Computed values

reaction Zr(N(CH3)2)3(Cp)* → Zr(N(CH3)2)3* + (Cp)* on Al-terminated D023-ZrAl3(110); rev-vdW-DF2 (remark: this method missed its lab check; only an estimate, as no saddle converged); transition-state energy relative to the adsorbed reactant 1.23 eV; Ea,app (from the gas-phase reactant) -0.41 eV
CH3CH2CCHCCHCH* → CH3CHCCHCCHCH* + H* on Co/Si-terminated CoSi2(110); RPBE//rev-vdW-DF2; transition-state energy relative to the adsorbed reactant 0.58 eV
dissociation of adsorbed CH3CH2CH3 into CH3CHCH3* and H* on Al-terminated Ni2Al3(10-11); optB88-vdW//rev-vdW-DF2 (remark: the same calculation in rev-vdW-DF2 missed its lab check); transition-state energy relative to the adsorbed reactant 1.08 eV; Ea,app (from the gas-phase reactant) 0.71 eV
dissociation of adsorbed CH2C(CH2)NH2 into CH2C(CH2)NH* and H* on Al-terminated NiAl(100); optB88-vdW//rev-vdW-DF2 (remark: the same calculation in rev-vdW-DF2 missed its lab check); transition-state energy relative to the adsorbed reactant 0.87 eV
step Rh(acac)(CO)2* → Rh(CH3C(O)CHC(CH2)O)(CO)2* + H* on the (211) surface of rhodium precovered with 4.5 Si atoms per square nanometre, 1.78 nm² cell, acac: acetylacetonate; rev-vdW-DF2 (remark: this method missed its lab check on clean surfaces' barriers); transition-state energy relative to the adsorbed reactant 0.63 eV; Ea,app (from the gas-phase reactant) -2.95 eV; ΔETS relative to the clean surface (gas-phase reference for both) 0.65 eV
the reaction AlH2(dmap)* → AlH(dmap)* + H* on Al/Cu-terminated θ-CuAl2(101), dmap: 1-dimethylamino-2-propoxide; RPBE//rev-vdW-DF2 (remark: a bond is so stretched that an adsorbate may be little more than its pieces; the path may not begin at the reactant's pose); transition-state energy relative to the adsorbed reactant 0.33 eV
reaction Rh(CO)* → Rh* + CO* on Si-terminated MnP-type RhSi(011) (axes b < a < c) precovered with 15.2 Si per nm², 1.58 nm² surface supercell; rev-vdW-DF2 (remark: this method missed its lab check on clean surfaces' barriers; the surface itself rearranges; the top lies below the separated reactants or products); transition-state energy relative to the adsorbed reactant 0.97 eV; reverse activation barrier from the separately adsorbed products -0.07 eV
reaction Zr(cyclo[C(CH2)CHCHCHCH])(CH3O)(MeCp)(CH3)* → Zr(CH3O)(MeCp)(CH3)* + cyclo[C(CH2)CHCHCHCH]* on Si-terminated ZrSi2(021) (axes c < a < b); r²SCAN+rVV10//rev-vdW-DF2 (remark: the same calculation in rev-vdW-DF2 missed its lab check); transition-state energy relative to the adsorbed reactant 1.40 eV
dissociation of adsorbed SiF3CH3 into SiF2CH3* and F* on Si-terminated Mo5Si3(110); rev-vdW-DF2 (remark: this method missed its lab check); transition-state energy relative to the adsorbed reactant 0.99 eV; Ea,app (from the gas-phase reactant) 0.68 eV
reaction Ir(cod)(Cp)* → Ir(cod)* + (Cp)* on Ir(111) precovered with 1.2 (Cp) per nm², 1.61 nm² cell, cod: 1,5-cyclooctadiene; rev-vdW-DF2 (remark: this method missed its lab check on clean surfaces' barriers; DFT didn't follow the whole path); transition-state energy relative to the adsorbed reactant 1.11 eV
iodine loss from adsorbed SiH2I2 (SiH2I2* → SiH2I* + I*) on the Mo/Si-terminated (110) slab of tetragonal MoSi2; rev-vdW-DF2 (remark: this method missed its lab check; it probably has a faster way to split; further bonds break past the saddle); transition-state energy relative to the adsorbed reactant 0.17 eV; Ea,app (from the gas-phase reactant) -2.67 eV
the reaction AlH3(N(CH3)3)* → AlH2(N(CH3)3)* + H* on Ru(0001) precovered with 9.8 O per nm², 1.02 nm² cell; rev-vdW-DF2 (remark: this method missed its lab check on clean surfaces' barriers; it may split as it lands; the layer rearranges into a higher form than its reference, and a lower one may exist); transition-state energy relative to the adsorbed reactant 0.58 eV
the reaction Hf(HBr)NBr2* → HfNBr2* + HBr* on Hf/N-terminated HfN(100); RPBE//rev-vdW-DF2 (remark: freeing the products takes more than this barrier; a reactant or product has no intact minimum); transition-state energy relative to the adsorbed reactant 0.01 eV
reaction Hf(CH3O)(MeCp)* → Hf(CH3O)* + (MeCp)* on Si-terminated HfSi(210) (axes b < c < a); rev-vdW-DF2 (remark: this method missed its lab check; DFT didn't follow the whole path); transition-state energy relative to the adsorbed reactant 2.08 eV
reaction dmap* → CH3N(CH3)CH2C(CH3)O* + H* on Ni-terminated δ-Ni2Si(100) (axes b < a < c) precovered with 15.3 Si per nm², 1.05 nm² cell, dmap: 1-dimethylamino-2-propoxide; r²SCAN+rVV10//rev-vdW-DF2 (remark: the same calculation in rev-vdW-DF2 missed its lab check on clean surfaces' barriers; a structure isn't fully relaxed); transition-state energy relative to the adsorbed reactant 1.93 eV; ΔETS relative to the clean surface (gas-phase reference for both) 0.94 eV
the reaction SiH3CH3* → CH3* + SiH3* on Si-terminated C54-TiSi2(111) precovered with 10.3 Cl per nm², 1.36 nm² cell; r²SCAN+rVV10//rev-vdW-DF2 (remark: the same calculation in rev-vdW-DF2 missed its lab check on clean surfaces' barriers; the surface itself rearranges; the layer rearranges into a lower form than its reference; the layer has a lower arrangement that the search missed; the barrier may be too high, as the path starts above the reactants' lowest state; counts from the reactant's rearranged layer; the top may be too high, as its layer is in a higher form than the reactant's; may include a further rebuilding of the surface); transition-state energy relative to the adsorbed reactant 2.97 eV
Mo((CH3)3CN)2(N(CH3)2)2* → Mo(CH3C(CH2)(CH3)N)((CH3)3CN)(N(CH3)2)2* + H* on Mo(110) with 9.1 CO/nm² preadsorbed, 1.75 nm² surface supercell; rev-vdW-DF2 (remark: this method missed its lab check on clean surfaces' barriers; the barrier may be far too high, as the path may not begin at the reactant's lowest pose); transition-state energy relative to the adsorbed reactant 1.64 eV; Ea,app (from the gas-phase reactant) 0.41 eV
decomposition of adsorbed CCHCH2CHCCHCO to adsorbed CHCCHCH2CHC and adsorbed CO on the Pt(111) surface; rev-vdW-DF2 (remark: this method missed its lab check); transition-state energy relative to the adsorbed reactant 1.11 eV
surface reaction Si3H8(a) → SiH3SiH2(a) + SiH3(a) on Si-terminated NbSi2(10-12) with Cl preadsorbed at 9.1 atoms nm⁻², 1.53 nm² surface supercell; RPBE//rev-vdW-DF2 (remark: the surface itself rearranges; an adsorbed state may be short-lived; it may split as it lands; the layer has a lower arrangement that the search missed; the layer rearranges into a higher form than its reference, and a lower one may exist; the search may have missed a lower arrangement of the layer; may include a further rebuilding of the surface; getting through the layer probably has a higher barrier; only an estimate, as no saddle converged; the reactant is unbound in this method, so this means little); transition-state energy relative to the adsorbed reactant 2.52 eV
HCN* → CH* + N* on the Sc/Si-terminated ScSi(010) surface (lattice constants c < a < b); optB88-vdW//rev-vdW-DF2 (remark: the same calculation in rev-vdW-DF2 missed its lab check); transition-state energy relative to the adsorbed reactant 0.91 eV; Ea,app (from the gas-phase reactant) -0.95 eV
formation of Al(N(CH3)2)2* and acac* from (acac)Al(N(CH3)2)2* on RuAl(110) terminated by both Al and Ru atoms, acac: acetylacetonate; optB88-vdW//rev-vdW-DF2 (remark: the same calculation in rev-vdW-DF2 missed its lab check); transition-state energy relative to the adsorbed reactant 0.70 eV; Ea,app (from the gas-phase reactant) -2.17 eV
reaction H2* → 2 H* on Al/Co-terminated CoAl(110) precovered with 14.3 Al per nm², 0.91 nm² surface supercell; optB88-vdW//rev-vdW-DF2 (remark: the same calculation in rev-vdW-DF2 missed its lab check on clean surfaces' barriers; an adsorbed state may be short-lived); transition-state energy relative to the adsorbed reactant 0.70 eV
SiHOCH(CH3)2* dissociation into CH3CH(CH3)O* and SiH* on the Si/Ti-terminated Ti5Si3(0001) surface; optB88-vdW//rev-vdW-DF2 (remark: the same calculation in rev-vdW-DF2 missed its lab check; the program warned about an electronic state; the barrier may be too low, as DFT didn't follow the whole path); transition-state energy relative to the adsorbed reactant 0.35 eV
reaction Ni(EtCp)2* → Ni(cyclo[C(CHCH3)CHCHCHCH])(EtCp)* + H* on Ni/Si-terminated NiSi(111) precovered with 3.9 CH3 per nm², 1.54 nm² surface supercell; rev-vdW-DF2 (remark: this method missed its lab check on clean surfaces' barriers); transition-state energy relative to the adsorbed reactant 0.96 eV; ΔETS relative to the clean surface (gas-phase reference for both) 0.59 eV